DFT results

CaBe2Sb2 [P-3m1]
functional: r2SCAN+rVV10
total magnetic moment per atom: 0.00 μB per atom

HfMn6Ga6 [Amm2]
functional: r2SCAN meta-GGA
enthalpy of formation: -0.21 eV/atom

MgCo6Si6 [#191]
functional: GGA-PBE
ρ_calc: 5.85 g/cm³
formation energy with respect to competing phases: 98 meV per atom
E_coh: 5.00 eV/atom
DOS(E_F): 0.39 per eV per atom

Re3BC [#186]
functional: r2SCAN meta-GGA
total magnetic moment per atom: 0.00 μB per atom